MgSiO$_{3}$ in non-crystalline form, one Ar atom; transition-state theory on r2SCAN+rVV10 (remark: not checked against measurements; a learned potential made the glass; uncertain by an order of magnitude or more; a real film may be far more permeable; in some cells a lower path may be missing, or one of the path's saddles is unconfirmed, so the barrier may be too low); log10 of the permeation coefficient in mol/(m·s·Pa) (low-pressure limit, 25 °C, median of 5 cells) -72.2; log10 of the permeation coefficient in mol/(m·s·Pa) (low-pressure limit, 200 °C, median of 5 cells) -50.8; log10 of the permeation coefficient in mol/(m·s·Pa) (low-pressure limit, 400 °C, median of 5 cells) -39.9; log10 of the permeation coefficient in mol/(m·s·Pa) (low-pressure limit, 900 °C, median of 5 cells) -29.0
CdTe, Pt$_{i}$; r2SCAN+rVV10; QTAIM charge of the Pt atom with the defect in the +1 charge state -0.48 e; QTAIM charge of the Pt atom with the defect in the 0 charge state -0.57 e
MoP in P$\bar{6}$m2, In$_{i}$ diffusion; optB86b-vdW on r2SCAN geometries (remark: not checked against measurements); migration energy in the (001) plane 2.21 eV; migration energy for three-dimensional diffusion 2.73 eV; solution energy at the highest saddle point, relative to bulk In 9.86 eV; true interstitial energy above the ground-state configuration on a host lattice site 2.11 eV; activation energy for migration as a true interstitial, with no stop on a host atom's site 0.61 eV
(101) surface of α-cristobalite SiO$_{2}$ with a single-silanol density of 4.9 nm⁻², N atom (in a molecule with no bond to the surface; bonded to N and 2 C; accepting an H bond from O) of intact adsorbed Me2NNH2, coverage 0.61 × 10¹⁴ cm⁻²; HSE06 ΔSCF on r2SCAN+rVV10 geometries (remark: its lab check passed, but had no case like this); N 1s BE (vs. E$_{vac}$ of the adsorbate-free surface, one-point calibration to experiment) 406.60 eV
amorphous La2Si2O7, reaction La-O + CH3OH → La-OCH3 + H-O of one molecule with one La-O bond, at one 2.74 Å bond picked as typical, with the attacked La bonded to 7 O, and the leaving O to 4 La at angles of 94°, 105° and 133° to the bond; r2SCAN+rVV10 (remark: this method missed its lab check on reaction energies; a learned potential made the glass; other bonds change too; the search is unsure in glasses with a metal); reaction energy relative to the gas-phase molecule and the pristine glass (negative = exothermic) 0.60 eV
amorphous Ga2O3, Ga atom (with a share of the trapped electrons; neighbours O at 1.88, 1.90, 2.06 and 2.08 Å; nearest metal Ga at 2.41 Å; 3.46 Å from the defect) at interstitial H (charge -1; as a hydroxyl; nearest metals Ga at 2.4 Å, Ga at 2.6 Å, Ga at 2.6 Å, Ga at 2.7 Å and Ga at 2.8 Å); HSE06 on r2SCAN geometries (remark: such values missed their lab check; a learned potential made the glass; metals trap two of the electrons; includes a lasting rearrangement of the glass); C_Q (e²qQ/h) of ⁷¹Ga -26.1 MHz; quadrupolar asymmetry 0.59
monoclinic (P21/c) Hf0.5Zr0.5O2 with Zn on 3.12% of the cation sites and compensating vacancies on 1.56% of the O sites, clamped to the polar phase's (111) plane at +2% biaxial strain, in its own lowest orientation, one quasi-random Zr16Hf15ZnO63 cell; r2SCAN+rVV10; average volume per cation 33.58 Å³; mean of the two in-plane normal stresses (positive in tension) -1.7 GPa
AlN, H$_{i}$-O$_{N}$, N↑ − N↓ equivalent to 1 μB at q = +1 and 0 μB at q = 0; HSE06 (remark: one charge is never the lowest (negative U)); (1+/0) charge transition level above the VBM 1.48 eV; donor ionization energy (1+/0) 4.11 eV
N/Ru(10$\bar{1}$0) with 4.4 N atoms nm⁻² adsorbed on the originally clean surface, surface unit cell of 0.92 nm²; r2SCAN+rVV10 (remark: from a provisional projection; r2SCAN+rVV10's magnetism here may be an artefact); average ICOHP of the N-Ru bonds for added N coordinated to 3 Ru -4.94 eV; mean ICOBI per N–Ru bond, added N with 3 Ru neighbors 0.75
chlorinated rutile TiO2(110), with 2.6 terminal Cl and 2.6 bridging Cl per nm², surface Ti atom (bonded to 5 O, and to F of the adsorbate; 2.4 Å below the adsorbate-free surface's top heavy atom) beside reacted F2 (split into 2 × F (on Ti)), coverage 0.87 per nm²; PBEsol ΔSCF on r2SCAN+rVV10 geometries (remark: its lab check passed, but had no case like this; its calibration, in a metal, may not carry over; other products may be lower; less sure for a transition metal in a compound); Ti 2p3/2 BE (vs. E$_{vac}$ of the adsorbate-free surface, one-point calibration to experiment) 463.74 eV
MgO(100) (clean surface), surface O atom (bonded to 5 Mg, and to Al of the adsorbate; 0.3 Å above the adsorbate-free surface's top heavy atom) beside intact adsorbed AlMe2(OiPr), coverage 0.71 × 10¹⁴ cm⁻²; r2SCAN ΔSCF on r2SCAN+rVV10 geometries (remark: its lab check passed, but had no case like this); O 1s BE (vs. E$_{vac}$ of the adsorbate-free surface, one-point calibration to experiment) 534.85 eV; E$_{B}$(O 1s) − E$_{B}$(substrate O 1s) 0.98 eV; ΔBE_initial(O 1s) vs. substrate peak 1.07 eV; final-state contribution to the O 1s core-level shift relative to the substrate peak -0.09 eV
cyclo[C(CH3)CH2CH2CH2CH2] adsorbed on Rh(100); rev-vdW-DF2; d$_{min}$(C–Rh), adsorbate C to surface Rh 2.14 Å; d$_{min}$(H–Rh), adsorbate H to surface Rh 2.00 Å; longest intra-adsorbate C-C bond length 1.54 Å
HfSe$_{2}$ in P$\bar{3}$m1, cleavage fracture on (0001) planes, 1T polytype, cleaved between atomic planes 3.10 Å apart, Se-terminated on both sides; optB88-vdW on rescaled r2SCAN+rVV10 geometries (remark: not checked against measurements); relaxed cleavage energy (sum over both faces, 1×1 cell) 0.332 J/m2; rigid decohesion energy (sum over both surfaces, no relaxation) 0.332 J/m2; σ$_{max}$ in rigid decohesion (estimated at the r2SCAN+rVV10 peak-traction opening) 1.45 GPa
adsorbate-free Ta (110) facet, C atom (in C5MoO5; bonded to O and Mo; one of 2 alike) of the adsorbed product of the step Mo(CO)6 → Mo(CO)5* + CO*, coverage 0.81 × 10¹⁴ cm⁻²; PBEsol ΔSCF on r2SCAN+rVV10 geometries (remark: not checked against measurements; the product may have lower forms); C 1s core-level shift (work function of the adsorbate-free surface added) with respect to C bound to O and Mo in gaseous molybdenum hexacarbonyl -2.72 eV
inward diffusion of Cl at the Sc-terminated ScSi(010) surface, axes c < a < b, 1.7 Cl atoms/nm², from its most stable site on the surface to that 2.15 to 4.3 Å deep; RPBE on rescaled rev-vdW-DF2 geometries (remark: not checked against measurements; the saddle leads to a state with a displaced host atom); overall electronic energy barrier (w/o ZPVE) 5.83 eV
reaction Ir(C2H4)2(acac)* → Ir(C2H4)(acac)* + C2H4* on Ir(211) precovered with 7.7 CO per nm², 1.82 nm² cell, acac: acetylacetonate; harmonic transition-state theory on RPBE//rev-vdW-DF2 (remark: DFT didn't follow the whole path; may be too fast, as any rise to the separated fragments isn't counted); log10 of the reactive sticking coefficient at 300 °C, neglecting site blocking by the layer -48.0
HfB$_{2}$ in P6/mmm, one C atom captured by the B monovacancy, C adjacent to 3 B; r2SCAN; C vibrational energy ħω (lowest of three modes, frozen host lattice) 59 meV; energy quantum of the second-highest of the three localised carbon vibrations with the host held fixed 71 meV; vibrational quantum hν of C in a rigid host (stiffest of three modes) 71 meV
monoclinic HfO$_{2}$, S$_{O}$-Lu$_{Hf}$, charge state 0, total spin 1/2, O site with CN = 3 (avg. O–Hf 2.08 Å), point group ≈ C1; r2SCAN on HSE06 geometries (remark: this charge is never the stable one); net spin magnetization summed over all Hf sites 0.00 electrons; net spin magnetization summed over all Lu sites 0.02 electrons; net spin magnetization summed over all O sites 0.44 electrons; net spin magnetization summed over all S sites 0.54 electrons
antipolar Pbca-HfO$_{2}$ with 12.5% of the host cations replaced by gadolinium and 3.12% of the oxygen sites left vacant to compensate, in-plane cell vectors of the polar phase's (111) plane scaled by 0% biaxial strain, own orientation of lowest energy, one special quasi-random Hf$_{28}$Gd$_{4}$O$_{62}$ cell; r2SCAN (remark: not checked against measurements); energy relative to the polar o-phase (Pca2_1) film -3.4 meV per formula unit
amorphous Al2SiO5, reaction Al-O + HBr → Al-Br + H-O of one molecule with one Al-O bond, at one 1.92 Å bond picked for a low transition state and for a low product, with the attacked Al bonded to 5 O, and the leaving O to 3 Al at angles of 124° and 127° to the bond; transition-state theory on r2SCAN+rVV10 (remark: not checked against measurements; a learned potential made the glass; the search is unsure in glasses with a metal; no tunnelling or back reaction); intrinsic rate constant at 400 °C with the molecule in place at the bond (log10 of the value in s⁻¹) 9.9; lg r at 400 °C (reaction frequency r per bond in s⁻¹, gas uptake equilibrated at 1 bar) 6.8; intrinsic rate constant at 900 °C with the molecule in place at the bond (log10 of the value in s⁻¹) 11.1; lg r at 900 °C (reaction frequency r per bond in s⁻¹, gas uptake equilibrated at 1 bar) 6.3
low-density a-InGaZnO$_{4}$ (ρ = 4.75 g/cm³), O atom (bonded to 1 In, 1 Ga and 1 Zn; 3.39 Å from the defect) at an O vacancy with one H 4.1 Å away (charge +1; as H on metal; the missing O was bonded to 2 Ga and 1 Zn; the metals nearest to the vacant site are Zn at 2.0 Å, Ga at 2.5 Å, Ga at 3.3 Å, In at 3.6 Å and In at 3.7 Å); r2SCAN (remark: not checked against measurements; a learned potential made the glass; includes a lasting rearrangement of the glass; without the cell's charged background, about 0.2 eV higher per unit of positive charge; with the core hole its sign may differ); initial-state ΔBE(O 1s) vs. the O mean in the defect-free film -0.21 eV; change in the atom's initial-state O 1s binding energy on introducing the defect -0.36 eV
aluminum adatom on niobium (100); transition-state theory on r2SCAN+rVV10 (remark: this method missed its lab check on barriers); hop frequency per pathway in the easiest direction at 25 °C 2.1e-08 s⁻¹; hop frequency per pathway in the easiest direction at 100 °C 0.00028 s⁻¹; hop frequency per pathway in the easiest direction at 250 °C 14 s⁻¹; hop frequency per pathway in the easiest direction at 400 °C 5700 s⁻¹
wet-etch step in which OH⁻ breaks the Si-O bond of SiH$_{3}$-OH in water, 3 additional explicit water molecules, 1 M etchant, associative mechanism; ωB97M-V/SMD//B3LYP-D4 (remark: this method missed its lab check); Gibbs energy of activation at 25 °C taken as the largest increase from the reactants or any preceding minimum 50.4 kJ mol⁻¹; log10 of the Eyring rate constant per bond (s⁻¹) at 25 °C and 1 M etchant 4.0; common logarithm of the per-bond second-order rate constant k$_{2}$ in L mol⁻¹ s⁻¹ (Eyring theory, 25 °C, infinite dilution) 5.9
amorphous In-Ga-O with In:Ga = 2:1, In atom (bonded to 6 O; 3.01 Å from the defect) at interstitial H (charge +1; as a hydroxyl; nearest metals Ga at 2.3 Å, In at 2.4 Å, Ga at 2.6 Å, In at 3.0 Å and In at 3.4 Å); HSE06 on r2SCAN geometries (remark: such values missed their lab check, which had only other elements; a learned potential made the glass); ¹¹⁵In quadrupole coupling C_Q (eQV_zz/h) -215 MHz
reactant complex of the gas-phase protolysis Hf(N(CH$_{3}$)$_{2}$)4 + N$_{2}$H$_{4}$ → Hf(N(CH$_{3}$)$_{2}$)3(NH$_{2}$NH) + HN(CH$_{3}$)$_{2}$, total electron spin 0; PBE0-D3(BJ)//ωB97X-D3(BJ) (remark: not checked against measurements); relative enthalpy ΔH at 298 K (isolated reactants taken as zero) -52.5 kJ mol⁻¹
amorphous In-Zn-O with In:Zn = 2:1, Zn atom (bonded to 4 O; 3.98 Å from the defect) at interstitial H (charge +1; as a hydroxyl; nearest metals In at 2.6 Å, In at 2.7 Å, In at 3.0 Å, In at 3.1 Å and In at 3.1 Å); r2SCAN (remark: such values missed their lab check; a learned potential made the glass; includes a lasting rearrangement of the glass); ⁶⁷Zn NMR quadrupolar coupling parameter C_Q 16.0 MHz; quadrupolar asymmetry 0.58
W in Im$\bar{3}$m, ordered substitutional alloy with Sc occupying 1/16 of the W sites, W$_{15}$Sc (Pm-3m), neutral cell, [100] uniaxial tension with lateral and shear stresses relaxed; r2SCAN; energy relative to the unstrained structure at 1% tensile strain 1.9 meV atom⁻¹; energy relative to the unstrained structure at 2.5% tensile strain 11.6 meV atom⁻¹; energy relative to the unstrained structure at 5% tensile strain 44.1 meV atom⁻¹; energy relative to the unstrained structure at 7.5% tensile strain 92.7 meV atom⁻¹; energy relative to the unstrained structure at 10% tensile strain 151.9 meV atom⁻¹; energy relative to the unstrained structure at 12.5% tensile strain 218.7 meV atom⁻¹
amorphous In-Ga oxide (In:Ga = 1:1), O atom (neighbours Ga at 1.82 Å (which has 4 O), Ga at 1.87 Å (4 O), In at 2.14 Å (5 O); 2.8 Å from the defect) at an O vacancy (charge +1; the missing O was bonded to 1 In and 2 Ga; nearest metals Ga at 1.6 Å, In at 2.1 Å, Ga at 2.8 Å, In at 3.4 Å and Ga at 3.5 Å); r2SCAN (remark: not checked against measurements; a learned potential made the glass); contact hyperfine parameter for O-17 -46.4 MHz; ¹⁷O hyperfine coupling A$_{xx}$ (smallest-magnitude principal value) -39.3 MHz; ¹⁷O HFC tensor principal value of intermediate magnitude -39.5 MHz; principal value of A(¹⁷O) with the largest magnitude -60.5 MHz
HCO adsorbed on Al/Cu-terminated θ-CuAl2(101); RPBE//rev-vdW-DF2 (remark: the same calculation in rev-vdW-DF2 missed its lab check; the surface itself rearranges); formation energy w.r.t. CH$_{4}$(g) + H$_{2}$O(g) + H$_{2}$(g) 2.36 eV
substrate-free Hf$_{0.5}$Zr$_{0.5}$O$_{2}$ film 8 cation layers thick, cut parallel to the (101) plane of the monoclinic P21/c crystal, interleaved Hf and Zr planes, top and bottom surfaces each with 3 H$_{2}$O adsorbed per 41 Å² cell; r2SCAN+rVV10 (remark: not checked against measurements; sensitive to the arrangement of H); absolute difference in E$_{vac}$ between the top and bottom surfaces 0.01 eV; ionisation energy change ΔIE from the bare film (bulk band-edge reference, two-face average) -0.12 eV
AbC–AbbA-stacked parallel van der Waals heterobilayer of GaSe-type AlSe on ZrS$_{2}$, sites labeled bottom to top, uppercase for anions and lowercase for cations, strained to the same lattice parameter; LDA (remark: not checked against measurements); VB edge position relative to E$_{vac}$ on the upper side -5.992 eV; conduction band minimum relative to the top vacuum level -5.356 eV
Pd$_{2}$Si in P$\bar{6}$2m, Cd in solid solution, element-rich limits at μ$_{i}$ = μ$_{i}$(pure element) or where a vacancy formation energy reaches zero, other compounds neglected; RPBE on r2SCAN geometries (remark: not checked against measurements; this route is in doubt); Q$_{int}$ (equilibrium, Pd-rich, from the most stable site) 5.12 eV; Q$_{int}$ (equilibrium, Si-rich, from the most stable site) 4.08 eV